Calculated properties

At the hybrid DFT (HSE06) level, a Bi-for-Te substitution (BiTe) (site 2 of 3) in a sheet of Hf2TaS3Te3 (substitution level 1/9) (remark: doubtful) shows a work function of 4.52 eV. According to DFT (r2SCAN), the PtNi2Cu3(11-20) surface (P-6m2, no. 187) (7.7 Å thick film) has a work function of 4.64 eV. According to DFT (PBEsol), the MoRu3Ni2(0 1 0) surface (Amm2, no. 38) (4.0 Å thick film) has a work function of 4.50 eV. According to DFT (LDA), the (0001) surface of Fe3As (P63/mmc) (6.3 Å film) has a work function of 4.47 eV. According to DFT (r2SCAN), the CuPtSb(1 1 0) surface (F-43m, no. 216) (10.7 Å thick film) has a work function of 4.79 eV. At the HISS level, a (10-11) film of Ba2Sr7 (about 10 Å thick ({811} on the underlying cubic axes), with Eu for the outermost Sr) (remark: doubtful: this k-mesh is coarse for a metal) shows a work function of 2.49 eV. At the DFT (PBEsol) level, the Mg3IrCu(0 0 1) surface (Cmcm, no. 63) (8.9 Å thick film) shows a work function of 3.80 eV. At the hybrid DFT (HSE06) level, the (100) surface of AuAg4In (C2/m) (13.0 Å film) shows a work function of 4.12 eV. According to r2SCAN+rVV10, a sheet of TiMoSeTe3 (C2/m) (2 layers) has a work function of 5.43 eV. At the DFT (r2SCAN) level, the Ru2AgCu3(0 1 0) surface (Amm2, no. 38) (3.8 Å thick film) shows a work function of 4.38 eV. According to DFT (PBEsol), the FePt4Pd4(1 1 0) surface (I4/mmm, no. 139) (5.8 Å thick film) has a work function of 5.24 eV. At the optB88-vdW level, a (001) film of ScZnIn2 (about 7 Å thick ({0001} on the underlying hexagonal axes), with Mg for the outermost In) shows a work function of 3.98 eV. At the DFT (PBEsol) level, the ScPdSi(11-20) surface (P-6m2, no. 187) (4.2 Å thick film) shows a work function of 4.19 eV. At the DFT (PBEsol) level, a (10-11) film of Co2PtNi2 (about 9 Å thick (on the ordered crystal's own axes), with Mn for the outermost Co) shows a work function of 4.65 eV. According to DFT (r2SCAN), the CrMoCN(11-20) surface (P-3m1, no. 164) (6.9 Å thick film) (remark: doubtful) has a work function of 4.17 eV. According to r2SCAN+SOC, the Pd3Se(1 1 0) surface (Cmcm, no. 63) (9.1 Å thick film) has a work function of 5.00 eV. At the hybrid DFT (HSE06) level, the V3Mo2Ru(1 1 0) surface (P4/mmm, no. 123) (8.5 Å thick film) shows a work function of 4.65 eV. At the HISS level, the NbWMo2(1 0 0) surface (Immm, no. 71) (7.9 Å thick film) shows a work function of 3.88 eV. At the DFT (r2SCAN) level, the Hf6GaSb2(10-10) surface (P-62m, no. 189) (6.5 Å thick film) shows a work function of 3.97 eV. According to GAM, the MgTaIrZn(1 1 0) surface (F-43m, no. 216) (4.4 Å thick film) (remark: doubtful) has a work function of 3.83 eV. At the r2SCAN+D3(BJ) level, the (110) surface of Y5Te (P4/mmm) (8.0 Å film) shows a work function of 3.06 eV. According to DFT (r2SCAN), the (110) surface of Gd2AgZn (P4/mmm) (10.1 Å film) has a work function of 3.30 eV. According to hybrid DFT (HSE06), the Mg2Sn5(1 0 0) surface (P4/mbm, no. 127) (10.4 Å thick film) has a work function of 3.98 eV. At the DFT (r2SCAN) level, the Au3InGaSb(0 0 1) surface (P2_1/m, no. 11) (8.1 Å thick film) shows a work function of 4.29 eV.